Simulation summary

We ran r²SCAN+rVV10//rev-vdW-DF2 on the reaction Ta((CH3)3CN)(N(CH3)2)* → Ta((CH3)3CN)* + N(CH3)2* on Al-terminated Al3Ta(110) (remark: the same calculation in rev-vdW-DF2 missed its lab check; an earlier saddle may be higher) and found that its barrier height from the adsorbed reactant to the transition state is 1.30 eV. We ran PBE0-D3(BJ)/SMD//B3LYP-D4 on Si-N hydrolysis in Si(OSiH3)2(OH)-NHSiH3 (SiON cluster model, aqueous, H3PO4-assisted) (3 further explicit waters, etchant at 1 mol/L, associative path) (remark: this method missed its lab check) and found that its reactant-complex free energy at 25 °C, referenced to the free reactants is 29.7 kJ mol⁻¹, its ΔG of TS1 for Si-O bond formation at 25 °C with respect to the separate reactants is 60.9 kJ mol⁻¹, its free energy of intermediate 1 (adduct) at 25 °C with respect to the separated reactants is 35.3 kJ mol⁻¹, its ΔG(separated reactants → adduct Int2) at 25 °C is 31.3 kJ mol⁻¹ and its ΔG of the product complex vs. separated reactants (25 °C) is -29.3 kJ mol⁻¹. When one Cs atom on free-standing monolayer graphene with a single-hexagon pore of six missing atoms is calculated with RPBE on r²SCAN+rVV10 geometries (remark: not checked against measurements; leaving the opening costs more), the through-plane migration barrier across the sheet from the landing site is 0.68 eV. When SnO2 (space group P42/mnm) with 2.08% of the Sn atoms replaced by Sb (5.7×10²⁰ cm⁻³) (periodic array of neutral dopants, at the undoped r2SCAN lattice) is calculated with r2SCAN (remark: the same calculation in HSE06 missed its lab check), the SOC-induced change in the optical effective mass (undoped host, rigid-band approximation, same electron concentration) is 0.0 %. When the reaction Ge-H* + SnCl4 → Ge-SnCl3* + HCl on Ge(100)-(2×1), with one H on each dimer atom (1.28 nm² cell) is calculated with r²SCAN+rVV10, the length of the new Sn-Ge bond in the product is 2.62 Å. We ran RPBE//r²SCAN+rVV10 on the reaction O-H* + Si2Cl6 → O-SiCl3* + SiHCl3 (first ligand exchange; SiCl3 = trichlorosilyl) on α-cristobalite SiO2(101) with 4.9 single silanols per nm² (1.63 nm² cell) (remark: not checked against measurements) and found that its ΔE_ads of the pre-reaction complex (negative when bound) is 0.50 eV, its E(separated products) − E(separated reactants) is -0.92 eV, its energy of reaction ΔEr at the most favourable site studied (reactants and products both separated) is -0.93 eV, its reaction energy from isolated reactants to adsorbed products (before desorption) is -0.66 eV and its energy required to desorb the gaseous product is -0.26 eV. We ran r2SCAN on an In atom (with a share of the trapped electrons; neighbours O at 2.08, 2.14, 2.17 and 2.50 Å; nearest metal Ga at 2.55 Å; 2.19 Å from the defect) at an O vacancy (charge 0; the missing O was bonded to 1 In and 2 Ga; nearest metals Ga at 1.6 Å, In at 2.2 Å, Ga at 3.1 Å, Ga at 3.7 Å and In at 3.8 Å) in amorphous InGaO_x (In/Ga = 1/1) (remark: a learned potential made the glass) and found that its sphere-projected s population difference for the same atom (defective minus defect-free) is 0.16. When Be-doped wurtzite Zn0.67Mg0.33O with Be on 16.7% of cation sites (stress-free, one quasi-random Zn24Mg16Be8O48 cell) is calculated with r2SCAN (remark: not checked against measurements), the √(C33^D/ρ) is 7.25 km/s. We ran ωB97M-V without VV10//ωB97X-D3(BJ) on gaseous ZrOI2 (name: diiodooxozirconium) (remark: not checked against measurements) and found that its mean static electronic polarizability ⟨α⟩ is 16.7 Å^3. When randomly placed interstitial O atoms in intermetallic NiAl in Pm-3m, cubic (11.8 per 100 lattice sites, atoms at rest, averaged over directions) is calculated with r²SCAN + Kubo-Greenwood on PBEsol geometries (remark: not checked against measurements), the ρ0 is 129 uOhm cm and the ratio of residual resistivity ρ0 to defect content is 11 μΩ cm per % of sites. When the reaction Si-O + NH3 → Si-NH2 + H-O of one molecule with one Si-O bond in amorphous fluorinated silicon oxide (SiOF) with 7 at.% fluorine (simulation cell Si36F8O68) (at one 1.62 Å bond picked as typical, with the attacked Si bonded to 4 O, and the leaving O to 2 Si at an angle of 141° to the bond) is calculated with r²SCAN+rVV10 (remark: this method missed its lab check on reaction energies; the glass is a bond-switching model), the free energy change of the reaction at 25 °C with every gaseous species at 1 bar is 1.24 eV, the free energy change of the reaction at 400 °C with every gaseous species at 1 bar is 1.84 eV and the free energy change of the reaction at 900 °C with every gaseous species at 1 bar is 2.60 eV. When the reaction CH3CH2OH* → CH3CHOH* + H* on Mo(110) is calculated with harmonic transition-state theory on r²SCAN+rVV10//rev-vdW-DF2 (remark: the same calculation in rev-vdW-DF2 missed its lab check on barriers), the log10 of the forward rate constant in s⁻¹ at 200 °C is 6.8, the log10 of the forward rate constant in s⁻¹ at 300 °C is 7.8, the log10 of the forward rate constant in s⁻¹ at 400 °C is 8.5, the log10 of the reverse rate constant in s⁻¹ at 300 °C, per site at unit coverages is 2.3 and the log10 of the reaction probability per incident gas molecule at 300 °C is -0.2. When wurtzite AlN with Si on 6.25% of the cation sites and compensating vacancies on 2.08% of the cation sites ((0001) film at -1% biaxial strain, one quasi-random Al44Si3N48 cell) is calculated with PBEsol (remark: not checked against measurements), the low-frequency dielectric constant for E ⊥ c, clamped cell is 8.30 and the static dielectric constant along c at fixed strain is 9.79. When a stack of α-In2Se3 (fourfold side down), α-In2Se3 (fourfold side up) and α-In2Se3 (fourfold side down) (bottom to top) in AbBcA BcAaB AbBcA stacking (sites lettered from the bottom, anions in capitals) is calculated with rev-vdW-DF2 (remark: not checked against measurements), the valence band edge Ev relative to the vacuum above the top surface is -6.397 eV and the conduction band minimum relative to the top vacuum level is -6.075 eV. We ran rev-vdW-DF2//r²SCAN+rVV10 on the reaction OH* → O* + H* (ligand's decomposition on a metal; following H2O → OH* + H) on pristine Rh(111) surface (0.99 nm² cell) (remark: its electronic state is in doubt; r2SCAN+rVV10's magnetism here may be an artefact) and found that its energy barrier is 1.03 eV and its reverse barrier height Eb,rev is 1.25 eV. When In interstitial in a-SiOCN with 11% H (Fermi level at mid-gap) is calculated with DD-PBE0 on r²SCAN geometries (remark: not checked against measurements; the glass is a bond-switching model), the most stable charge state is 1 e. We ran ωB97M-V/C-PCM//B3LYP-D4 on the HF-assisted hydrolysis of the Si–Cl bond in SiCl(OH)2-Cl in aqueous solution (3 further explicit waters, etchant at 1 mol/L, associative path) (remark: this method missed its lab check; the change with temperature is unreliable) and found that its decadic logarithm of the Eyring–Polanyi rate per bond in s⁻¹ at 80 °C with etchant at 1 mol dm⁻³ is 4.2. We ran r²SCAN-D4//ωB97X-D3(BJ) on F atom elimination from CF3CF2CH3 upon gas-phase electron capture to leave the CH3CFCF3⁻ anion (parent molecule: 1,1,1,2,2-pentafluoropropane) (remark: not checked against measurements) and found that its 0 K thermochemical limit for the reaction is 3.83 eV. When Sc_Mg in magnesium oxide MgO (charge +1, no free-carrier scattering) is calculated with r²SCAN + T-matrix and Boltzmann transport (remark: this method missed its lab check on dopants that give free carriers; the defect's scattering is probably a little low), the κ_lat(300 K) at a defect concentration of 1×10¹⁷ cm⁻³ is 53.8 W m-1 K-1, the κ_lat(300 K) at a defect concentration of 1×10¹⁸ cm⁻³ is 53.7 W m-1 K-1, the phonon contribution to the thermal conductivity at 300 K with 1 × 10¹⁹ defects per cm³ is 53.1 W m-1 K-1, the phonon thermal conductivity at 300 K and a defect density of 1 × 10²⁰ cm⁻³ is 48.5 W m-1 K-1 and the lattice thermal conductivity (LTC) with 1 × 10^21 defects/cm^3 at T = 300 K is 33.1 W m-1 K-1. When the fcc Al Σ25(430)[001] STGB is calculated with RPBE (remark: not checked against measurements), the separation energy is 1.51 J m⁻². When a C atom (in CO; bonded to O, and to 3 Cu of the surface) of the adsorbed product of the step Mo(CO)6 → Mo(CO)5* + CO* on bare Cu(111) surface (coverage 1.14 per nm²) is calculated with r²SCAN+rVV10 (remark: the product may have lower forms), the C-O bond distance is 1.17 Å, the distance from C to the nearest surface Cu atom is 2.02 Å, the d_max(C–Cu) to the surface is 2.04 Å and the height above the topmost non-hydrogen atom of the adsorbate-free surface is 1.5 Å. When HfCp(NMe2)3 adsorbed on hydroxylated anatase TiO2(001), with 4.7 terminal OH per nm² (coverage 0.78 per nm², intact) is calculated with rev-vdW-DF2//r²SCAN+rVV10 (remark: not checked against measurements; the real surface's reconstruction is left out; at best metastable, as a reacted form is lower in r2SCAN+rVV10), the ΔE_ads (negative means binding) is -0.63 eV. When Ta_Si in titanium silicide TiSi2 in Fddd, orthorhombic is calculated with optB86b-vdW on r²SCAN geometries (remark: not checked against measurements), the E_sol(Ta), μ_Ta = E_bulk(Ta), μ_Si = E_bulk(Si) is 1.52 eV. We ran a collision-limit estimate on CCSD(T)//PBE0-D3(BJ) on the gas-phase reaction ScCp2(SiH3) → ScCp2 + SiH3 (remark: not checked against measurements) and found that its upper bound on log10(k∞/s⁻¹) at 200 °C is -10.1, its upper bound on log10(k∞/s⁻¹) at 300 °C is -5.2 and its upper bound on log10(k∞/s⁻¹) at 400 °C is -1.9.